CaFeRuGe₂ in I4̄m2, No. 119 | HSE | formation energy: -0.5 eV atom⁻¹
BaYAgSe3 in Cmcm | optB86b-vdW | calculated energy gap: 1.3 eV
Mg₅ZnTe₆ in P3̄1m, No. 162 | r²SCAN+SOC | energy relative to the composition-weighted average of MgTe and ZnTe in their P63/mmc forms: 12.21 meV/atom
Ga3AlPAs3 in Pmm2, -1.5% biaxial strain in the (001) plane | r²SCAN | distance from gallium to the furthest atom in its first coordination sphere: 2.433 Å | out-of-plane strain normal to (001): 1.315 %
Ge₂BiSbSe₅ in Cm, No. 8 | MS-B86bl | volume: 27 Å³ per atom
Cs₂BaCaZnSe₄ in Cm, No. 8 | BEEF-vdW | volume: 38 Å³ per atom
CdZnIn₄O₈ in R3m, No. 160 | GGA-PBEsol | bulk elastic modulus: 146 GPa
La2Co2O3S2 in I4/mmm | mBEEF (remark: not the ground state) | formation energy: -2.2 eV atom⁻¹
Sn₂Ge₃SiN₈ in R3m, No. 160, under uniaxial strain of +1.5% in the [0001] direction | r²SCAN (remark: without LO-TO splitting) | highest-frequency Γ mode without LO–TO splitting: 891 cm-1
BaCaCdAs₂ in Cmc2₁, No. 36 | GGA-PBEsol | hole conductivity effective mass (directional harmonic mean): 0.209 m0 | modulus of rigidity (Hill average): 29.04 GPa | Young's modulus (Voigt–Reuss–Hill average): 71.89 GPa | Poisson's ratio from the Hill-averaged bulk and shear moduli: 0.238 | longitudinal sound velocity vl (polycrystalline): 3.979 km/s
Ta₃Mo in P4/nmm, No. 129 | LDA | volume: 17 Å³ per atom
ReMo₃S₄Se₂Te₂ in P3m1, No. 156 | rVV10 (remark: without LO-TO splitting) | highest-frequency Γ mode without LO–TO splitting: 414 cm-1